Calculated properties

compound, space group, system, functional, remark, result
NdPt2SiGe, I4mm, 1/1 SL, mBEEF, doubtful: the cell isn't fully relaxed, average DOS within approximately ±0.4 eV of the Fermi level 1.289 states/eV per atom; spin polarization near the Fermi level 53.34 %; largest local spin magnetic moment μ_spin 3.083 μB
ordered AgCdIn0.5Ga0.5, Pm, -, r²SCAN+SOC, -, average DOS within approximately ±0.4 eV of the Fermi level 0.299 states/eV per atom
TiNbIr2SiGe, P-6m2, 2/2 SL, LDA, doubtful: the cell's symmetry or starting geometry may have kept it from a lower structure, average DOS within approximately ±0.4 eV of the Fermi level 0.522 states/eV per atom
ZrTiIr4Cu2, P4/mmm, 1 + 1 superlattice, MS-PBEl, "doubtful: the average over energy may be far from the value at the Fermi level itself, and can even change the other way", average DOS within approximately ±0.4 eV of the Fermi level 0.710 states/eV per atom
TiRh4ZnCdAl, P4/mmm, 1/1 SL, AM05, -, average DOS within approximately ±0.4 eV of the Fermi level 0.274 states/eV per atom
CeAuGe, P6_3mc, -, MVS, -, average DOS within approximately ±0.4 eV of the Fermi level 0.736 states/eV per atom; spin polarization near the Fermi level 70.97 %
NbPd2Al, P6_3/mmc, -, TPSS, -, average DOS within approximately ±0.4 eV of the Fermi level 0.623 states/eV per atom
VPdPt, Pmmm, 1/1 SL, vdW-DF3-opt2, -, average DOS within approximately ±0.4 eV of the Fermi level 0.789 states/eV per atom